Simulation summary

At the DFT-PBEsol level, a (001) slab of Fe3C-type Pt3Si (8.3 Å slab) shows a work function of 5.08 eV.
At the DFT-PBEsol level, a (101) slab of tetragonal Sc5PtAu4 in P4/mmm (13.2 Å slab) shows a work function of 3.62 eV.
According to DFT-HSE06, a (101) slab of tetragonal Sc4ZrAg in P4/mmm (9.3 Å slab) has a work function of 3.20 eV.
According to HSEsol, a (100) slab of tetragonal YScGa in P4/nmm (12.7 Å slab) has a work function of 2.94 eV.
According to DFT (LDA), a (010) slab of orthorhombic ScZr2P in Cmcm (10.4 Å slab) has a work function of 3.90 eV.
At the DFT-r2SCAN level, a (10-10) slab of trigonal NiCu2 in P-3m1 (10.8 Å slab) shows a work function of 4.70 eV.
According to DFT-r2SCAN, a (110) slab of tetragonal TaNi2Al3 in P4/mmm (4.0 Å slab) has a work function of 4.45 eV.
According to DFT-r2SCAN, a (010) slab of orthorhombic CaZn2AlSi in Imm2 (12.3 Å slab) has a work function of 3.83 eV.
At the HSEsol level, a (11-20) slab of trigonal Ti2TaMo3 in P3m1 (4.5 Å slab) shows a work function of 4.65 eV.
At the DFT-HSE06 level, a (110) slab of tetragonal TaRuAu in I4mm (4.7 Å slab) (remark: doubtful) shows a work function of 4.81 eV.
At the MGGAC level, a slab cut parallel to the (001) plane of WPd4 (approx. thickness 8 Å, Pt instead of the outermost Pd) shows a work function of 5.31 eV.
At the DFT-r2SCAN level, a (010) slab of monoclinic Sr4Ca3Au2 in C2/m (8.3 Å slab) shows a work function of 2.59 eV.
According to optPBE-vdW, a (010) slab of monoclinic Pb5CdSe6 in C2/m (6.4 Å slab) has a work function of 4.61 eV.
At the r2SCAN+D3(BJ) level, a sheet of FeTaTe3 in P21/m (2 layers) shows a work function of 4.87 eV.
According to r2SCAN+rVV10, the (001) surface of NiAu2Sn4 in C2/m (17.3 Å film) has a work function of 4.63 eV.
According to DFT-r2SCAN, a (110) slab of tetragonal TiTa4Mn5 in P4/mmm (6.4 Å slab) (remark: doubtful) has a work function of 4.68 eV.
At the DFT-PBEsol level, the (10-10) surface of AuNiBi2 in P-3m1 (11.3 Å film) shows a work function of 4.16 eV.
According to DFT-PBEsol, a (001) slab of orthorhombic Nb6Mo5Cu in Immm (13.5 Å slab) has a work function of 4.81 eV.
According to DFT (LDA), a nanosheet of monoclinic Zr4S5SeTe2 in Pm (2 ML) (remark: doubtful) has a work function of 5.40 eV.
According to DFT-PBEsol, a chlorine-for-sulfur substitution (3-fold site) in a sheet of zirconium trisulfide (ZrS3) (16.7% Cl substitution) (remark: doubtful: the k-mesh, or the interpolation on it, may be too coarse) has a work function of 5.02 eV.
At the DFT-HSE06 level, a (110) slab of orthorhombic WNi2 in Immm (6.4 Å slab) shows a work function of 5.02 eV.
At the DFT-r2SCAN level, a (11-20) slab of rhombohedral V2RhC in R3m (7.1 Å slab) shows a work function of 3.99 eV.
At the DFT-PBEsol level, the (10-10) surface of Ti2Co3Ge in P63/mmc (12.5 Å film) shows a work function of 4.27 eV.
At the DFT-PBEsol level, a (100) slab of monoclinic Ta6Nb5 in C2/m (11.7 Å slab) shows a work function of 3.64 eV.